DFT results

monoclinic V9Ir (010) surface [C2/m, No. 12], film 4.2 angstroms in thickness / GGA-PBEsol / surface energy γ 2.93 J m⁻²
scheelite-type calcium tungsten oxide, point defect Hf_Ca, 10% Hf-doped / r²SCAN (remark: doubtful: differences from other cells or methods may come from unequal k-meshes, smearings or other settings) / largest local spin magnetic moment μ_spin 0.183 μ_B
tetragonal CsKPdH2 (110) surface [I4mm, No. 107], film 12.0 angstroms in thickness / HSE / ionization potential 3.24 eV
cubic TiPtCuAl [F-43m, No. 216] / HSE / calculated band gap 0.00 eV
RbScS2, (11-20) thin film, approximately 10 Å thick, with Cs on the outermost Rb sites / HSE / ionization potential 4.57 eV
cubic TiAu2Al (110) surface [Fm-3m, No. 225], film 9.0 angstroms in thickness / HSE / vacuum work function 4.64 eV
Sr-hardystonite (distrontium zinc disilicate), point defect Sb_Zn, 1-in-4 replacement / r²SCAN / total spin moment per cell 1 μ_B / largest local spin magnetic moment μ_spin 0.190 μ_B
In6GaBi [P4/mmm], Sn substituting for In (next to 4 Ga and 8 In), 1 in 24 / vdW-DF3-opt1 (remark: doubtful: it includes the strain energy of another functional's geometry) / substitution energy 0.22 eV